DFT results

LAK ΔSCF on r²SCAN geometries gives a Zn atom (neighbours O at 1.91, 1.96, 2.00 and 2.29 Å; nearest metal Zn at 2.97 Å; 1.93 Å from the defect) at an O vacancy (charge +2; the missing O was bonded to 1 Ga and 2 Zn; nearest metals Zn at 1.9 Å, Zn at 2.0 Å, Ga at 2.2 Å, Zn at 3.3 Å and Ga at 3.5 Å) in a-InGaZnO4 (low density, 5.24 g/cc) (remark: not checked against measurements; a learned potential made the glass; without the cell's charged background, about 0.2 eV higher per unit of positive charge) a Zn 2p chemical shift in binding energy, referenced to the average of all Zn sites in the defect-free film of 0.57 eV.